Calculated properties

DD-RSH-CAM run on monoclinic MgGa2Se2Te2 (space group C2), +2% biaxial strain in (100), no Poisson relaxation finished: calculated lowest direct band-gap energy E_dir = 2.506 eV